First-principles data

crystal  system  functional  remark  quadrupole coupling C_Q of ¹¹⁵In [MHz]
amorphous indium gallium oxide with an atomic In:Ga ratio of 1:1  In atom (bonded to 5 O; 2.76 Å from the defect) at interstitial H (charge -1; as a hydroxyl; nearest metals In at 2.5 Å, In at 2.5 Å, In at 2.6 Å, In at 2.8 Å and Ga at 3.0 Å)  LAK on r2SCAN geometries  such values missed their lab check, which had only other elements; a learned potential made the glass; metals trap two of the electrons, and in HSE06 such forms are almost never as stable as charge +1; includes a lasting rearrangement of the glass; the sign means little, as η is near 1  -153